Simulation summary

- Cu4AgSn (C2/m): DFT (r2SCAN) mean atomic volume 14 Å³ per atom
- CoFeNi (Pnma): EAM (force field) (remark: without LO-TO splitting) highest Γ-point phonon frequency 300 cm⁻¹
- nickeline (AsNi) (P6_3/mmc): DFT-PBEsol mean density of states in a window of roughly ±0.2 eV centred on E_F 0.564 states/eV per atom, average Fermi velocity 5.485 10⁵ m/s
- α-cristobalite O2Si, under +1.5% shear between [001] and [110]: rSCAN orientationally averaged effective hole mass (harmonic average) 1.870 mₑ, E(ε) − E(0) 0.767 meV atom⁻¹, shear stress 1.143 GPa
- I4KSb (C2/m), -0.75% equibiaxial strain in (100): HSE06+D3 mean atomic volume 44 Å³ per atom
- NaCl-type InP: DFT (r2SCAN) mean density of states in a window of roughly ±0.2 eV centred on E_F 0.507 states/eV per atom, average Fermi velocity 6.991 10⁵ m/s
- Nb8Au (I4/mmm): PET-OMAD-S (machine-learned potential) bulk modulus 161 GPa
- ordered Mg0.5Zn0.5GaAlO4 (Imm2), -1.5% equibiaxial strain in (001): hybrid DFT (HSE06) calculated electronic band gap 5.5 eV
- GaLaZn (P6_3/mmc): DFT (r2SCAN) heat of formation -0.6 eV/atom
- Co6Hf4LiMg3 (Pm): PET-OMat-S (machine-learned potential) lowest zone-centre optic mode frequency (negative when imaginary) 67.89 cm⁻¹
- Al4LaOs (Pmma), +2.4% equibiaxial strain in (010): r2SCAN+rVV10 mean density of states in a window of roughly ±0.4 eV centred on E_F 0.377 states/eV per atom
- CrN4Ta4W3 (I4mm), -1.5% equibiaxial strain in (001): hybrid DFT (HSE06) mean atomic volume 12 Å³ per atom